Calculated properties

With r²SCAN+rVV10, we obtain for OSc$_{2}$Zr$_{2}$ (Fd$\bar{3}$m) a max ν$_{NQR}$(⁴⁵Sc) of 14.10 MHz.